Calculated properties

Calculations on YTaC$_{2}$ (11$\bar{2}$0) [R$\bar{3}$m, No. 166] (d$_{slab}$ = 8.1 Å) with DFT (LDA) yield an avg. NN distance r$_{NN}$ of 2.190 Å, a film thickness (nucleus to nucleus) of 6.734 Å and a separation of the closest pair of atoms of 2.043 Å.

Calculations on CoCuAl$_{2}$ (100) [Pmn2$_{1}$, No. 31] (d$_{slab}$ = 4.1 Å) with DFT-PBEsol yield an avg. NN distance r$_{NN}$ of 2.385 Å, a film thickness (nucleus to nucleus) of 2.514 Å and a separation of the closest pair of atoms of 2.365 Å.

Calculations on MgHgZnTe$_{3}$ (100) [Imm2, No. 44] (d$_{slab}$ = 4.5 Å) with DFT-PBEsol yield an avg. NN distance r$_{NN}$ of 2.659 Å, a film thickness (nucleus to nucleus) of 3.316 Å and a separation of the closest pair of atoms of 2.567 Å.

With DFT-PBE, we obtain for Ga$_{2}$Al$_{2}$Sb$_{3}$As (11$\bar{2}$0) [R3m, No. 160] (d$_{slab}$ = 10.8 Å) an avg. NN distance r$_{NN}$ of 2.599 Å, a film thickness (nucleus to nucleus) of 9.383 Å and a separation of the closest pair of atoms of 2.440 Å.

Calculations on ScInN$_{2}$ (110) [P4/mmm, No. 123] (d$_{slab}$ = 6.8 Å) with DFT (LDA) yield an avg. NN distance r$_{NN}$ of 2.211 Å, a film thickness (nucleus to nucleus) of 4.583 Å and a separation of the closest pair of atoms of 2.159 Å.

Calculations on fluorite-type barium chloride (111) (d$_{slab}$ = 4.2 Å) with DFT (r2SCAN) yield an avg. NN distance r$_{NN}$ of 3.194 Å, a film thickness (nucleus to nucleus) of 2.228 Å and a separation of the closest pair of atoms of 3.194 Å.

With DFT-PBEsol, we obtain for the (001) surface of Nb [Im-3m] (19.6 Å film) an avg. NN distance r$_{NN}$ of 2.791 Å, a film thickness (nucleus to nucleus) of 17.68 Å and a separation of the closest pair of atoms of 2.727 Å.

With DFT-PBE, we obtain for Ga$_{2}$Al$_{2}$P$_{3}$As (11$\bar{2}$0) [R3m, No. 160] (d$_{slab}$ = 3.9 Å) an avg. NN distance r$_{NN}$ of 2.323 Å, a film thickness (nucleus to nucleus) of 2.660 Å and a separation of the closest pair of atoms of 2.302 Å.

Calculations on ramsdellite manganese dioxide (100) [Pnma, No. 62] (d$_{slab}$ = 13.6 Å) with DFT (LDA) (remark: not the ground state) yield an avg. NN distance r$_{NN}$ of 1.830 Å, a film thickness (nucleus to nucleus) of 12.97 Å and a separation of the closest pair of atoms of 1.784 Å.

Calculations on the (001) surface of MoCr2Ge6 [C222] (20.0 Å film) with DFT-PBE (remark: doubtful) yield an avg. NN distance r$_{NN}$ of 2.538 Å, a film thickness (nucleus to nucleus) of 18.15 Å and a separation of the closest pair of atoms of 2.395 Å.

Calculations on a freestanding sheet of MoReSe$_{3}$S with DFT-PBEsol yield an avg. NN distance r$_{NN}$ of 2.455 Å, a thickness between the outermost atoms of 3.599 Å, a cell length a of 6.320 Å, a unit cell dimension b of 11.15 Å, an average distance between S and its 3 nearest neighbours of 2.406 Å and an average distance between Se and its 3 nearest neighbours of 2.523 Å.

Calculations on CoPd (11$\bar{2}$0) [R$\bar{3}$m, No. 166] (d$_{slab}$ = 6.6 Å) with DFT-PBEsol yield an avg. NN distance r$_{NN}$ of 2.468 Å, a film thickness (nucleus to nucleus) of 5.327 Å and a separation of the closest pair of atoms of 2.324 Å.

Calculations on the (0001) face of tin dioxide (SnO$_{2}$) [P3$_{2}$21, No. 154] (d$_{slab}$ = 12.5 Å) with DFT (r2SCAN) yield an avg. NN distance r$_{NN}$ of 1.952 Å, a film thickness (nucleus to nucleus) of 9.762 Å and a separation of the closest pair of atoms of 1.916 Å.

With DFT-PBEsol, we obtain for TiGeSi (110) [Fdd2, No. 43] (d$_{slab}$ = 8.5 Å) an avg. NN distance r$_{NN}$ of 2.552 Å, a film thickness (nucleus to nucleus) of 6.696 Å and a separation of the closest pair of atoms of 2.518 Å.

Calculations on PtPdSi$_{2}$ (010) [P2$_{1}$/m, No. 11] (d$_{slab}$ = 7.2 Å) with DFT-PBE yield an avg. NN distance r$_{NN}$ of 2.399 Å, a film thickness (nucleus to nucleus) of 5.326 Å and a separation of the closest pair of atoms of 2.356 Å.

With DFT-PBEsol, we obtain for the (111) face of purple gold (Al$_{2}$Au) (d$_{slab}$ = 6.9 Å) an avg. NN distance r$_{NN}$ of 2.573 Å, a film thickness (nucleus to nucleus) of 4.957 Å and a separation of the closest pair of atoms of 2.553 Å.

With DFT-PBEsol, we obtain for a (110) film of NiAl (about 12 Å thick, with Pt for the outermost Al) an avg. NN distance r$_{NN}$ of 2.432 Å, a thickness between the outermost atoms of 10.28 Å and a nearest-neighbour distance from a substitution site to the rest of the slab of 2.482 Å.

Calculations on VMnP (100) [P4/nmm, No. 129] (d$_{slab}$ = 3.5 Å) with DFT-PBE yield an avg. NN distance r$_{NN}$ of 2.386 Å, a film thickness (nucleus to nucleus) of 2.089 Å and a separation of the closest pair of atoms of 2.382 Å.

Calculations on the (110) face of germanium diselenide (GeSe$_{2}$) [I$\bar{4}$2d, No. 122] (d$_{slab}$ = 8.6 Å) with DFT-PBE yield an avg. NN distance r$_{NN}$ of 2.318 Å, a film thickness (nucleus to nucleus) of 8.743 Å and a separation of the closest pair of atoms of 2.178 Å.

With PBE+D3(BJ), we obtain for a freestanding sheet of skippenite (Bi$_{2}$Se$_{2}$Te) [R$\bar{3}$m, No. 166] (N = 2 layers) an avg. NN distance r$_{NN}$ of 2.945 Å, a thickness between the outermost atoms of 16.99 Å and a mean interlayer d-spacing of 9.698 Å.

Calculations on the (010) surface of Pb2SnSe2Te [Imm2] (12.4 Å film) with DFT-PBEsol yield an avg. NN distance r$_{NN}$ of 2.881 Å, a film thickness (nucleus to nucleus) of 9.876 Å and a separation of the closest pair of atoms of 2.746 Å.

With DFT-PBEsol, we obtain for InGaAlSb$_{3}$ (100) [Imm2, No. 44] (d$_{slab}$ = 4.4 Å) an avg. NN distance r$_{NN}$ of 2.652 Å, a film thickness (nucleus to nucleus) of 2.950 Å and a separation of the closest pair of atoms of 2.609 Å.

Calculations on a sheet of CrPS4 [C2/m] (1 layer) with rev-vdW-DF2 yield an avg. NN distance r$_{NN}$ of 2.114 Å, a thickness between the outermost atoms of 3.677 Å, a cell length a of 7.211 Å and a unit cell dimension b of 10.86 Å.

Calculations on the (100) face of hafnium germanate (HfGeO$_{4}$) [Cmmm, No. 65] (d$_{slab}$ = 13.0 Å) with DFT-PBEsol yield an avg. NN distance r$_{NN}$ of 1.913 Å, a film thickness (nucleus to nucleus) of 12.67 Å and a separation of the closest pair of atoms of 1.800 Å.